First-principles data

- V10InGa (space group C2/m): MACE-MPA-0 (machine-learned potential) polycrystalline shear wave velocity 2.950 km/s, Debye temperature from elastic constants 406.7 K
- K5AuBr4 (space group C2/m): PBEsol polycrystalline shear wave velocity 1.503 km/s, Debye temperature from elastic constants 151.8 K
- ordered Sn0.6Si0.4 (space group Imm2): PBEsol polycrystalline shear wave velocity 2.542 km/s, Debye temperature from elastic constants 276.1 K
- Sr2Ca2Zn2BiAs3 (space group Cm): PET-OMat-S (machine-learned potential) polycrystalline shear wave velocity 2.292 km/s, Debye temperature from elastic constants 251.5 K
- Na5LiTePo2 (space group Imm2): PBEsol polycrystalline shear wave velocity 1.602 km/s, Debye temperature from elastic constants 167.7 K
- Pd9Cd2In (space group P-3m1): PET-MAD-S 1.6 (machine-learned potential) polycrystalline shear wave velocity 1.824 km/s, Debye temperature from elastic constants 243.8 K
- YSc3Pt4Sb4 (yttrium scandium platinum antimonide) (space group P-43m): PET-OMAD-S (machine-learned potential) polycrystalline shear wave velocity 2.401 km/s, Debye temperature from elastic constants 286.8 K
- La2YCu3O6 (lanthanum yttrium copper oxide) (space group C2/m): MACE-MPA-0+D3(BJ) (machine-learned potential) polycrystalline shear wave velocity 2.484 km/s, Debye temperature from elastic constants 323.1 K